Calculated properties

| Formula | Functional | Remark | H(TS) − H(separated reactants) at 298 K on the singlet (S = 0) surface [kJ/mol] |
|---|---|---|---|
| gas-phase protolysis ScCp2Cl + HI → ScCpClI + CpH | PW6B95-D3(BJ)//ωB97X-D3(BJ) | the same calculation in ωB97M-V missed its lab check on activation energies; the saddle lies below the separated products | 0.1 |
| oxidative addition Pt(CH3)2(CO)2(g) + CH4(g) → PtH(CH3)3(CO)2(g) | CCSD(T)//ωB97X-D3(BJ) | the same calculation in ωB97M-V missed its lab check on activation energies; its basis overbinds saddles with such heavy atoms, so the barrier is probably too low | 222.6 |